Calculated properties

When interstitial O in amorphous In-Zn oxide (In:Zn = 5:1) (charge -1, with O bonded to In at 2.05 Å, In at 2.12 Å, In at 2.23 Å) is calculated with r²SCAN (remark: a learned potential made the glass; a lower form of another sort isn't counted), the net atomic charge of that O from Bader analysis is -1.10 e.
We ran PBEsol on the band of the bend of CH bonded to two C (the 7th highest in wavenumber of 9 such; one mode per cell) at the reacting site after the step N-H* + SiPh(OMe)3 → N-SiPh(OMe)2* + MeOH on (0001) face of beta-Si3N4 carrying 6.0 NH2 sites and 6.0 NH sites per nm² (in-plane cell area of 1.5 nm²) (remark: not checked against measurements; the product may have lower forms) and found that its IR band intensity per simulation cell (electric field along the surface normal) is 0.2 km/mol.
We ran PBEsol ΔSCF on r2SCAN+rVV10 geometries on a C atom (in C5H7O2; bonded to 3 H and C; one of 2 alike) of reacted acetylacetone (enol) (split into C5H7O2 (on Hf) and H (on O)) on bare a-HfO2 (adsorption density 0.84 nm⁻²) (remark: not checked against measurements; one small patch, and a learned potential made the glass; other products may be lower) and found that its C 1s binding energy shift referenced to gas-phase 2,4-pentanedione (C bonded to 3 H and C), mean over 2 such atoms is -0.09 eV.
When a Ta atom (bonded to 5 N, and to O of the surface) of intact adsorbed Ta(NMe2)5 on amorphous Al2O3 surface with OH at an areal density of 7.2 nm⁻² (adsorption density 0.45 nm⁻²) is calculated with r2SCAN on r2SCAN+rVV10 geometries (remark: one small patch, and a learned potential made the glass; the surface is metastable, as it has a lower form; partly dissociated, with a bond stretched by over 18%; at best metastable, as a reacted form is lower; a bond of the surface opens), the initial-state Bader charge of Ta (no core hole) is 2.65 e, the Bader charge of Ta with the core hole (hole charge included) is 2.36 e and the screening electrons gained by the adsorbate with the core hole (Bader count, which overstates charge transfer) is 0.15.
We ran rev-vdW-DF2 on the SiH2Cl2 adsorbate on the NiSi(111) slab with mixed Ni–Si termination and a pre-existing Ni adlayer of 7.8 atoms/nm² (in-plane cell area 1.16 nm²) (remark: this method missed its lab check on clean surfaces; a pose with a barely broken bond is lower; an adsorbed state may be short-lived; it may split as it lands; it binds differently on the clean surface) and found that its E_ads − E_ads(clean surface), positive if weaker is -1.41 eV.
We ran r²SCAN on a Zn atom (with a share of the trapped electrons; neighbours O at 1.86 and 1.99 Å; nearest metal Ga at 2.37 Å; 1.39 Å from the defect) at an O vacancy (charge 0; the missing O was bonded to 1 Ga and 3 Zn; nearest metals Zn at 1.4 Å, Ga at 1.7 Å, Zn at 2.5 Å, Zn at 2.7 Å and Zn at 2.8 Å) in amorphous gallium-zinc oxide (1:2 Ga:Zn) (remark: a learned potential made the glass) and found that its increase in s-electron count within the atomic sphere relative to the same atom without the defect is 0.13.
We ran G0W0@ωB97X-D3(BJ)//ωB97X-D3(BJ) on gaseous Ag(PMe3) (name: (trimethylphosphine)silver) (remark: not checked against measurements) and found that its binding energy of occupied level 13, counted from the highest, with levels of like energy grouped is 23.1 eV and its binding energy of occupied level 14, counted from the highest, with levels of like energy grouped is 24.9 eV.
We ran PBE0-D3(BJ)//ωB97X-D3(BJ) on the gas-phase reaction HfCp2Cl2 + Si(OSiH3)3 → HfCp2Cl + SiCl(OSiH3)3 (second reactant: a molecular model of an E′ centre, which is a threefold Si with an unpaired electron; surface modeled: silica) (remark: not checked against measurements; strong spin-orbit coupling is left out) and found that its doublet TS enthalpy relative to isolated reactants (T = 298 K) is -2.5 kJ/mol.